Calculated properties

Compound, Case, Functional, Remark, Result
"MgZnO2 (Pmc2₁) with 3.12% Ce on the Mg site, 6.6×10²⁰ Ce atoms/cm³", "atomically ordered alloy, neutral dopants on a regular lattice, r2SCAN cell of the dopant-free crystal, SOC off", LAK on r²SCAN geometries, not checked against measurements, "majority-spin VB edge shift (doped − undoped), lowest split level -0.038 eV; weight of the valence band maximum (VBM) state in its lowest split level, majority spin 31 %; doping-induced energy shift of the second-lowest VBM sublevel, majority spin 0.006 eV; spectral weight of the second-lowest-energy component of the split valence band maximum in the majority-spin channel 58 %"
"MgZnO2:Al (space group Pmc2₁) with Al substituting 12.5% of Zn, [Al_Zn] = 2.6×10²¹ cm⁻³", "atomically ordered alloy, neutral dopants on a regular lattice, r2SCAN cell of the dopant-free crystal, SOC off", TASK on r²SCAN geometries, not checked against measurements, energy of the lowest VBM-derived level in the doped crystal relative to the undoped VBM -0.513 eV; spectral weight of the lowest sublevel of the split valence band edge 9 %; shift caused by doping in the second lowest of the levels split from the top of the valence band -0.055 eV; spectral weight of the second-lowest VBM-derived level 73 %
AlP (space group F-43m) doped with 7.6×10²⁰ cm⁻³ Zn occupying 3.12% of the Al sublattice, "neutral dopants arranged periodically, fixed undoped r2SCAN cell, without spin-orbit interaction", HSE06 on r²SCAN geometries, not checked against measurements, energy of the lowest VBM-derived level in the doped crystal relative to the undoped VBM -0.485 eV; spectral weight of the lowest sublevel of the split valence band edge 8 %; shift caused by doping in the second lowest of the levels split from the top of the valence band 0.142 eV; spectral weight of the second-lowest VBM-derived level 91 %
BN in the cubic F-43m structure with 1.56% of the B atoms replaced by Cd (1.3×10²¹ cm⁻³), "neutral dopants arranged periodically, fixed undoped r2SCAN cell, without spin-orbit interaction", r2SCAN, not checked against measurements; the valence band edge is ill-defined, "majority-spin VB edge shift (doped − undoped), lowest split level -0.225 eV; weight of the valence band maximum (VBM) state in its lowest split level, majority spin 69 %; doping-induced energy shift of the second-lowest VBM sublevel, majority spin 0.524 eV; spectral weight of the second-lowest-energy component of the split valence band maximum in the majority-spin channel 26 %"
AlSb (space group F-43m) doped with 2.7×10²⁰ cm⁻³ Cd occupying 1.56% of the Al sublattice, "non-SOC calculation, ordered array of charge-neutral dopants, undoped r2SCAN+rVV10 cell parameters", LAK on r²SCAN geometries, not checked against measurements, energy of the lowest VBM-derived level in the doped crystal relative to the undoped VBM -0.297 eV; spectral weight of the lowest sublevel of the split valence band edge 13 %; shift caused by doping in the second lowest of the levels split from the top of the valence band 0.087 eV; spectral weight of the second-lowest VBM-derived level 86 %
AlP (F-43m) with Ge on 6.25% of the P sites (1.5×10²¹ cm⁻³), "periodic array of neutral dopants, at the undoped r2SCAN lattice, no spin-orbit coupling", HSE06 on r²SCAN geometries, not checked against measurements; its carriers are neither clearly free nor bound; the valence band edge is ill-defined, energy of the lowest VBM-derived level in the doped crystal relative to the undoped VBM -0.410 eV; spectral weight of the lowest sublevel of the split valence band edge 33 %; shift caused by doping in the second lowest of the levels split from the top of the valence band 0.480 eV; spectral weight of the second-lowest VBM-derived level 65 %
P63mc phase of GaN incorporating 1.2×10²¹ Sb atoms per cm³ in place of 2.78% of its N atoms, "neutral dopants arranged periodically, fixed undoped r2SCAN cell, without spin-orbit interaction", TASK on r²SCAN geometries, not checked against measurements, energy of the lowest VBM-derived level in the doped crystal relative to the undoped VBM -0.158 eV; spectral weight of the lowest sublevel of the split valence band edge 76 %; shift caused by doping in the second lowest of the levels split from the top of the valence band 1.203 eV; spectral weight of the second-lowest VBM-derived level 17 %
3C-SiC (F-43m) with Zn on 3.12% of the Si sites (1.5×10²¹ cm⁻³), "periodic array of neutral dopants, at the undoped r2SCAN lattice, no spin-orbit coupling", LAK on r²SCAN geometries, not checked against measurements; its carriers are neither clearly free nor bound; the valence band edge is ill-defined, energy of the lowest minority-spin VBM-derived level relative to the undoped VBM -0.252 eV; VBM spectral weight in the lowest of its split levels (minority spin) 59 %; energy shift on doping of the second-lowest component of the split valence band maximum in the minority-spin channel 0.655 eV; minority-spin spectral weight of the second-lowest VBM sublevel 38 %
"substitutional Ge_(1−x)O_x (Fd-3m, x = 3.12%, [O] = 1.4×10²¹ cm⁻³)", "periodic array of neutral dopants, at the undoped r2SCAN lattice, site symmetry mm2, no spin-orbit coupling, conduction band edge taken at L", LAK on r²SCAN geometries, "not checked against measurements; the host is distorted throughout the cell; another form is close in energy, and other methods may prefer it; its carriers are neither clearly free nor bound; the valence band edge is ill-defined", energy of the lowest VBM-derived level in the doped crystal relative to the undoped VBM -0.440 eV; spectral weight of the lowest sublevel of the split valence band edge 13 %; shift caused by doping in the second lowest of the levels split from the top of the valence band -0.361 eV; spectral weight of the second-lowest VBM-derived level 25 %; doping-induced shift of the third-lowest split valence band edge level 0.049 eV; weight of the third-lowest level split from the VBM 25 %
3C-SiC (space group F-43m) doped with 1.5×10²¹ cm⁻³ Mg occupying 3.12% of the Si sites, "neutral dopants arranged periodically, fixed undoped r2SCAN cell, without spin-orbit interaction", r2SCAN, not checked against measurements; its carriers are neither clearly free nor bound; the valence band edge is ill-defined, energy of the lowest minority-spin VBM-derived level relative to the undoped VBM -0.225 eV; VBM spectral weight in the lowest of its split levels (minority spin) 62 %; energy shift on doping of the second-lowest component of the split valence band maximum in the minority-spin channel 0.598 eV; minority-spin spectral weight of the second-lowest VBM sublevel 36 %
ZnO (P63mc) with Br on 1.39% of the O sites (5.9×10²⁰ cm⁻³), "periodic array of neutral dopants, at the undoped r2SCAN lattice, no spin-orbit coupling", r2SCAN, not checked against measurements, energy of the lowest VBM-derived level in the doped crystal relative to the undoped VBM -0.238 eV; spectral weight of the lowest sublevel of the split valence band edge 8 %; shift caused by doping in the second lowest of the levels split from the top of the valence band 0.020 eV; spectral weight of the second-lowest VBM-derived level 87 %